First-principles data

* LiScPdGe (P-43m, #215), (111)-plane biaxial strain: -1.5%: PET-MAD-S 1.6 (machine-learned potential) energy relative to the unstrained cell 4.182 meV/atom, mean in-plane stress, positive in tension -2.770 GPa